DFT results

a collision-limit estimate on ωB97M(2)//PBE0-D3(BJ) with Lindemann falloff gives the gas-phase reaction WO2 → WO + O (remark: not checked against measurements; spin-orbit coupling is treated only roughly; a ground state's spin is unsure) an upper-limit log10 k (k in s⁻¹) at 300 °C with 100 Pa of N2 as bath gas of -50.6.
a collision-limit estimate on ωB97M(2)//PBE0-D3(BJ) with Lindemann falloff predicts that the gas-phase reaction AlH(CH3)I → AlH(CH3) + I (remark: not checked against measurements) has an upper-limit log10 k (k in s⁻¹) at 300 °C with 100 Pa of N2 as bath gas of -17.0.